K<sub>6</sub>GaBAs<sub>4</sub> in C2 / DFT-PBEsol / hole mass (harmonic mean over directions): 1.209 m_e
Ru<sub>4</sub>Ni<sub>5</sub> in I4/mmm / GAM / volume: 12 Å³ per atom
Hf<sub>2</sub>Ge in I4/mcm, ε<sub>biax</sub> = +0.8% in the (110) plane / SevenNet-l3i5 (machine-learned potential) / volume: 20 Å³ per atom
Sc3BiO7 in Cmcm / DFT-HSE06 / calculated band gap: 3.0 eV
CdNb<sub>2</sub>O<sub>6</sub> (cadmium metaniobate) in C2/m / DFT-HSE06 / calculated band gap: 4.8 eV
LaCoSbS in R-3m / DFT-PBEsol / density of states within about 0.2 eV of the Fermi level: 0.705 states/eV per atom
CaPb<sub>2</sub>Te<sub>3</sub> in Immm, uniaxial strain ε = -0.5% along [010] / DFT-PBEsol / electron effective mass: 0.15 electron masses
HfNbS<sub>4</sub> in P2/m / optB88-vdW / volume: 21 Å³ per atom